{"formula": "amorphous In-Ga-O with In:Ga = 3:1", "case": "O atom (bonded to 3 In and 1 Ga; 3.81 Å from the defect) at interstitial H (charge -1; as H on metal; nearest metals In at 1.9 Å, In at 1.9 Å, In at 2.4 Å, In at 3.1 Å and In at 3.2 Å)", "xc": "LAK on r2SCAN geometries", "remark": "such values missed their lab check; a learned potential made the glass; usually not the lowest form at this charge", "C_Q(¹⁷O) [MHz]": -1.75}
{"formula": "a-In–Ga–Zn–O with cation ratio In:Ga:Zn = 10:1:1", "case": "O atom (bonded to 3 In and 1 Zn; 3.13 Å from the defect) at an O vacancy (charge +2; the missing O was bonded to 4 In; nearest metals In at 2.0 Å, In at 2.2 Å, In at 2.3 Å, In at 2.3 Å and Ga at 3.4 Å)", "xc": "HSE06 on r2SCAN geometries", "remark": "such values missed their lab check; a learned potential made the glass", "C_Q(¹⁷O) [MHz]": -1.58}
{"formula": "a-In–Ga–Zn–O with cation ratio In:Ga:Zn = 1:3:6", "case": "O atom (bonded to 1 Ga and 3 Zn; 3.06 Å from the defect) at an O vacancy (charge 0; the missing O was bonded to 1 Ga and 2 Zn; nearest metals Zn at 1.3 Å, Ga at 1.6 Å, Ga at 2.8 Å, Zn at 2.9 Å and Zn at 3.4 Å)", "xc": "LAK on r2SCAN geometries", "remark": "such values missed their lab check; a learned potential made the glass; the sign means little, as η is near 1", "C_Q(¹⁷O) [MHz]": 2.73}
{"formula": "amorphous In-Zn oxide (In:Zn = 5:1)", "case": "O atom (bonded to 3 In and 1 Zn; to 2 In and 1 Zn without the defect; 3.33 Å from the defect) at interstitial H (charge -1; as a hydroxyl; nearest metals In at 2.4 Å, Zn at 2.5 Å, In at 2.7 Å, In at 2.9 Å and In at 2.9 Å)", "xc": "HSE06 on r2SCAN geometries", "remark": "such values missed their lab check; a learned potential made the glass; it may ionize in a larger cell; metals trap two of the electrons, and in HSE06 such forms are almost never as stable as charge +1", "C_Q(¹⁷O) [MHz]": -1.21}
{"formula": "amorphous Ga-Zn-O with Ga:Zn = 5:1", "case": "O atom (bonded to 2 Ga and 1 Zn at 1.86 to 2.02 Å), pristine structure from quench run 5", "xc": "r2SCAN with semicore states", "remark": "such values missed their lab check; a learned potential made the glass; the sign means little, as η is near 1", "C_Q(¹⁷O) [MHz]": -4.32}
{"formula": "amorphous In-Zn-O with In:Zn = 1:5", "case": "O atom (bonded to 4 Zn; 2.85 Å from the defect) at an O vacancy holding two H (charge 0; as two H on metals; the missing O was bonded to 2 In and 2 Zn; nearest metals Zn at 1.9 Å, In at 2.2 Å, In at 2.5 Å, Zn at 2.7 Å and Zn at 3.6 Å)", "xc": "LAK on r2SCAN geometries", "remark": "such values missed their lab check; a learned potential made the glass", "C_Q(¹⁷O) [MHz]": 2.48}
{"formula": "amorphous Ga-Zn-O with Ga:Zn = 1:1", "case": "O atom (neighbours Ga at 1.87 Å (which has 4 O), Ga at 1.93 Å (4 O), Zn at 1.97 Å (3 O), Ga at 2.19 Å (5 O); 3.08 Å from the defect) at interstitial H (charge -1; as H on metal; nearest metals Zn at 1.6 Å, Zn at 2.2 Å, Zn at 2.4 Å, Zn at 2.8 Å and Ga at 2.8 Å)", "xc": "r2SCAN meta-GGA", "remark": "such values missed their lab check; a learned potential made the glass; usually not the lowest form at this charge; includes a lasting rearrangement of the glass", "C_Q(¹⁷O) [MHz]": 2.73, "quadrupolar asymmetry": 0.67}
{"formula": "amorphous In-Ga oxide (In:Ga = 2:1)", "case": "O atom (bonded to 1 In and 2 Ga; 2.51 Å from the defect) at an O vacancy (charge +2; the missing O was bonded to 3 In and 1 Ga; nearest metals In at 2.3 Å, Ga at 2.4 Å, In at 2.5 Å, In at 3.2 Å and Ga at 3.5 Å)", "xc": "LAK on r2SCAN geometries", "remark": "such values missed their lab check; a learned potential made the glass", "C_Q(¹⁷O) [MHz]": 4.80}
{"formula": "amorphous In-Ga-O with In:Ga = 1:5", "case": "O atom (bonded to 1 In and 2 Ga; 2.91 Å from the defect) at interstitial H (charge -1; as a hydroxyl; nearest metals In at 2.5 Å, Ga at 2.6 Å, Ga at 2.6 Å, In at 3.0 Å and Ga at 3.2 Å)", "xc": "r2SCAN meta-GGA", "remark": "such values missed their lab check; a learned potential made the glass; metals trap two of the electrons, and in HSE06 such forms are almost never as stable as charge +1", "C_Q(¹⁷O) [MHz]": 5.91, "quadrupolar asymmetry": 0.24}
{"formula": "amorphous In-Zn-O with In:Zn = 2:1", "case": "O atom (bonded to 3 In and 1 Zn at 1.93 to 2.28 Å), pristine structure from quench run 5", "xc": "r2SCAN with semicore states", "remark": "such values missed their lab check; a learned potential made the glass", "C_Q(¹⁷O) [MHz]": 1.60}
{"formula": "amorphous In-Zn-O with In:Zn = 1:2", "case": "O atom (bonded to 2 In and 1 Zn at 1.97 to 2.12 Å), pristine structure from quench run 7", "xc": "LAK on r2SCAN geometries", "remark": "such values missed their lab check; a learned potential made the glass", "C_Q(¹⁷O) [MHz]": 4.28}
{"formula": "glassy Ga2O3", "case": "O atom (bonded to 3 Ga; 2.73 Å from the defect) at an O vacancy holding one H (charge -1; as H on metal; the missing O was bonded to 3 Ga; nearest metals Ga at 1.9 Å, Ga at 1.9 Å, Ga at 2.0 Å, Ga at 2.6 Å and Ga at 3.2 Å)", "xc": "r2SCAN meta-GGA", "remark": "such values missed their lab check; a learned potential made the glass; metals trap two of the electrons", "C_Q(¹⁷O) [MHz]": 5.07, "quadrupolar asymmetry": 0.69}
{"formula": "amorphous In-Zn oxide (In:Zn = 1:3)", "case": "O atom (bonded to 2 In and 1 Zn at 1.93 to 2.10 Å), defect-free, quenched sample 5", "xc": "LAK on r2SCAN geometries", "remark": "such values missed their lab check; a learned potential made the glass", "C_Q(¹⁷O) [MHz]": 5.06}
{"formula": "amorphous In-Ga-O with In:Ga = 1:2", "case": "O atom (bonded to 1 In and 3 Ga; to 1 In and 2 Ga without the defect; 2.74 Å from the defect) at an O vacancy (charge +2; the missing O was bonded to 3 Ga; nearest metals Ga at 1.9 Å, Ga at 2.2 Å, Ga at 2.6 Å, In at 2.8 Å and Ga at 3.1 Å)", "xc": "r2SCAN meta-GGA", "remark": "such values missed their lab check; a learned potential made the glass; includes a lasting rearrangement of the glass", "C_Q(¹⁷O) [MHz]": 3.23, "quadrupolar asymmetry": 0.36}
{"formula": "a-In–Ga–Zn–O with cation ratio In:Ga:Zn = 2:3:1", "case": "O atom (bonded to 3 In and 1 Zn; 2.91 Å from the defect) at interstitial H (charge -1; as H on metal; nearest metals In at 1.9 Å, In at 2.0 Å, Ga at 2.7 Å, In at 3.1 Å and Zn at 3.2 Å)", "xc": "LAK on r2SCAN geometries", "remark": "such values missed their lab check; a learned potential made the glass; usually not the lowest form at this charge; includes a lasting rearrangement of the glass", "C_Q(¹⁷O) [MHz]": 3.11}
{"formula": "glassy In2O3", "case": "O atom (bonded to 3 In; 3.02 Å from the defect) at interstitial H (charge -1; as a hydroxyl; nearest metals In at 2.7 Å, In at 2.8 Å, In at 2.9 Å, In at 3.2 Å and In at 3.7 Å)", "xc": "r2SCAN meta-GGA", "remark": "such values missed their lab check; a learned potential made the glass; metals trap two of the electrons, and in HSE06 such forms are almost never as stable as charge +1", "C_Q(¹⁷O) [MHz]": 6.28, "quadrupolar asymmetry": 0.20}
{"formula": "a-InGaZnO4 (low density, 5.24 g/cc)", "case": "O atom (bonded to 2 In and 2 Zn; 3.78 Å from the defect) at an O vacancy with one H 2.6 Å away (charge -1; as H on metal; the missing O was bonded to 2 In and 2 Zn; the metals nearest to the vacant site are In at 1.6 Å, In at 2.0 Å, Zn at 2.2 Å, Zn at 2.3 Å and Ga at 3.4 Å)", "xc": "HSE06 on r2SCAN geometries", "remark": "such values missed their lab check; a learned potential made the glass; metals trap two of the electrons, and in HSE06 such forms are almost never as stable as charge +1", "C_Q(¹⁷O) [MHz]": 1.91}
{"formula": "a-In–Ga–Zn–O with cation ratio In:Ga:Zn = 2:1:3", "case": "O atom (bonded to 3 In; 3.91 Å from the defect) at interstitial H (charge -1; as H on metal; nearest metals Ga at 1.6 Å, In at 2.1 Å, In at 2.9 Å, Zn at 3.4 Å and Ga at 3.7 Å)", "xc": "r2SCAN meta-GGA", "remark": "such values missed their lab check; a learned potential made the glass; usually not the lowest form at this charge; includes a lasting rearrangement of the glass", "C_Q(¹⁷O) [MHz]": 3.73, "quadrupolar asymmetry": 0.60}
{"formula": "a-In–Ga–Zn–O with cation ratio In:Ga:Zn = 1:1:2", "case": "O atom (bonded to 1 Ga and 3 Zn; 3.69 Å from the defect) at an O vacancy holding two H (charge 0; as two H on metals; the missing O was bonded to 1 Ga and 2 Zn; nearest metals Ga at 1.9 Å, Zn at 1.9 Å, Zn at 2.1 Å, Zn at 3.1 Å and Ga at 3.3 Å)", "xc": "HSE06 on r2SCAN geometries", "remark": "such values missed their lab check; a learned potential made the glass", "C_Q(¹⁷O) [MHz]": 1.92}
{"formula": "amorphous In-Ga-O with In:Ga = 1:1", "case": "O atom (bonded to 3 Ga at 1.86 to 1.99 Å), pristine structure from quench run 8", "xc": "LAK on r2SCAN geometries", "remark": "such values missed their lab check; a learned potential made the glass", "C_Q(¹⁷O) [MHz]": 5.29}
{"formula": "amorphous Ga-Zn-O with Ga:Zn = 2:1", "case": "O atom (bonded to 2 Ga and 1 Zn at 1.83 to 2.00 Å), pristine structure from quench run 4", "xc": "r2SCAN with semicore states", "remark": "such values missed their lab check; a learned potential made the glass", "C_Q(¹⁷O) [MHz]": 5.57}
{"formula": "a-In–Ga–Zn–O with cation ratio In:Ga:Zn = 1:4:1", "case": "O atom (bonded to 2 Ga and 1 Zn; 3.99 Å from the defect) at an O vacancy holding one H (charge -1; as H on metal; the missing O was bonded to 1 In and 2 Ga; nearest metals Ga at 1.8 Å, Ga at 2.0 Å, In at 2.5 Å, Zn at 3.3 Å and Ga at 3.4 Å)", "xc": "HSE06 on r2SCAN geometries", "remark": "such values missed their lab check; a learned potential made the glass; it may ionize in a larger cell; metals trap two of the electrons, and in HSE06 such forms are almost never as stable as charge +1", "C_Q(¹⁷O) [MHz]": 5.82}
{"formula": "a-In–Ga–Zn–O with cation ratio In:Ga:Zn = 3:2:1", "case": "O atom (bonded to 2 In, 1 Ga and 1 Zn at 1.97 to 2.19 Å), pristine structure from quench run 6", "xc": "LAK on r2SCAN geometries", "remark": "such values missed their lab check; a learned potential made the glass", "C_Q(¹⁷O) [MHz]": 1.74}
{"formula": "a-In–Ga–Zn–O with cation ratio In:Ga:Zn = 3:1:2", "case": "O atom (bonded to 3 In and 1 Ga; 3.90 Å from the defect) at interstitial H (charge -1; as a hydroxyl; nearest metals Ga at 2.6 Å, In at 2.7 Å, In at 2.7 Å, Zn at 2.8 Å and Zn at 2.8 Å)", "xc": "LAK on r2SCAN geometries", "remark": "such values missed their lab check; a learned potential made the glass; metals trap two of the electrons, and in HSE06 such forms are almost never as stable as charge +1; includes a lasting rearrangement of the glass; the sign means little, as η is near 1", "C_Q(¹⁷O) [MHz]": 0.85}